Calculated properties

r2SCAN+rVV10 run on bare W(110) slab, WF6 adsorbed on a full inhibitor layer of (dimethylamino)trimethylsilane (bound by SiMe3(NMe2) → SiC5H14N* + ½ H2; 2.0 per nm²), less one molecule per cell,, 1.48 nm² of surface per supercell finished: shortest distance from the molecule's F to the surface's W = 2.05 Å, z(W, precursor) − z(top heavy atom, undisturbed layer) = -2.3 Å, net Bader charge on the adsorbed molecule = -1.75 e
transition-state theory on rev-vdW-DF2//r2SCAN+rVV10 run on bare Ru(0001) slab, reaction Ru(acac)2(CO)2 → Ru(acac)2(CO)* + CO* (Ru(acac)2(CO)2 = bis(acetylacetonato)dicarbonylruthenium) at a full inhibitor layer of acetylacetone (enol) (bound by Hacac → C5H7O2* + ½ H2; 2.5 per nm²), less one molecule per cell,, lateral cell area 1.57 nm², under 10 Pa of gas (remark: not checked against measurements; the product can fall back, so it assumes a further step that takes 1 s; with estimated vibrations) finished: log10 of net reaction events per site per second at 150 °C, disregarding competing reactions = -2.8, log10 of net reaction events per site per second at 250 °C, disregarding competing reactions = -4.8, log10 of net reaction events per site per second at 350 °C, disregarding competing reactions = -6.5
transition-state theory on r2SCAN+rVV10 run on clean TiN(100) surface, reaction [C5H7N2]* + Mo(CO)6 → [C5H7N2]Mo(CO)5* + CO at a full inhibitor layer of 1,3-dimethylimidazol-2-ylidene (bound by IMe → C5H7N2* + ½ H2; 3.4 per nm²), lateral cell area 1.78 nm², under 10 Pa of gas (remark: not checked against measurements; from a constrained structure, not a true saddle; its electronic state is in doubt; the adsorbed precursor is ionized, so this holds only at about one per cell; the final products' energy is unknown; with estimated vibrations) finished: log10 of net reaction events per site per second at 150 °C, disregarding competing reactions = -31.9, log10 of net reaction events per site per second at 250 °C, disregarding competing reactions = -26.2, log10 of net reaction events per site per second at 350 °C, disregarding competing reactions = -22.2
HSE06-D3(BJ)//r2SCAN+rVV10 run on α-cristobalite SiO2(101) with 4.9 NH2 per nm², reaction N-H* + MoOCl4 → N-MoCl4(OH)*, 1.63 nm² cell (remark: not checked against measurements; includes a surface proton's move; other bonds change too; the slab has a lower form; the surface is metastable, as it has a lower form) finished: ΔE_rxn (separated reactants → adsorbed products) = 0.10 eV
transition-state theory on r2SCAN+rVV10 run on amorphous WO3 with 4.1 OH/nm² (model of the native oxide on W), reaction O-H* + MoCl5 → O-MoCl4* + HCl at a full inhibitor layer of acetic acid (bound by AcOH + OH* → C2H3O2* + H2O; 3.4 per nm²), less one molecule per cell,, lateral cell area 1.46 nm², under 10 Pa of gas (remark: not checked against measurements; an unconfirmed saddle; may be too low, as electrons probably enter the slab's coarsely sampled conduction band; one patch of a glass that a learned potential made; with estimated vibrations) finished: log10 of the attempt frequency for reaction from the adsorbed state in s⁻¹ at 400 °C = 13.2, log10 of the surface reaction rate constant relative to the adsorbed state, k in s⁻¹, T = 400 °C = 2.4
transition-state theory on rev-vdW-DF2//r2SCAN+rVV10 run on amorphous HfO2 with 6.7 OH per nm², Si2H6 adsorbed, 1.19 nm² cell, gas at 10 Pa (remark: not checked against measurements; one patch of a glass that a learned potential made) finished: log10 θ_eq of the intact molecule at 250 °C, neglecting reactions = -6.9
HSE06-D3(BJ)//r2SCAN+rVV10 run on β-Si3N4(0001) with 6.0 OH and 6.0 NH per nm², carrying the product of Mo(cht)(CO)3 → Mo(cht)(CO)2* + CO, reaction Mo(cht)(CO)2* + H2 → Mo(cht)(CO)(H2)* + CO, 1.50 nm² of surface per supercell (remark: not checked against measurements; a lower path may exist; the precursor's own reaction is doubtful; the slab has a lower form) finished: energy barrier with respect to the adsorbed state = 1.57 eV, energy of the transition state with respect to the separated reactants = 1.48 eV
transition-state theory on r2SCAN+rVV10 run on disordered RuO2 layer on Ru(0001), with 3.8 OH per nm² (a model of ruthenium's native oxide), reaction O-H* + Ru(EtCp)2 → O-Ru(EtCp)* + EtCpH (Ru(EtCp)2 = bis(ethylcyclopentadienyl)ruthenium) at a full inhibitor layer of pyridine (bound by pyridine → pyridine*; 1.9 per nm²), 1.57 nm² cell, gas at 10 Pa (remark: not checked against measurements; an unconfirmed saddle; one patch of a glass that a learned potential made; the reference layer relaxed to a lower form; the separated products may be too high; with estimated vibrations) finished: log10 of net reaction events per site per second at 150 °C, disregarding competing reactions = -9.0, log10 of net reaction events per site per second at 250 °C, disregarding competing reactions = -7.6, log10 of net reaction events per site per second at 350 °C, disregarding competing reactions = -6.7